* CdOHF (P2_12_12_1): r2SCAN+rVV10 bulk modulus B 91 GPa
* sodium magnesium aluminum telluride (NaMg3AlTe5) (P2_13): r2SCAN+rVV10 bulk modulus B 29 GPa